DFT results

We ran PET-OMAD-S (machine-learned potential) on orthorhombic ScY2AlN4 (Cmmm, no. 65) and found that its V/N is 12.4 Å³/atom.

We ran DFT-PBE on tetragonal GaBAs2 (P-4m2, no. 115) ((001)-plane biaxial strain: +2.4%) and found that its V/N is 19.2 Å³/atom.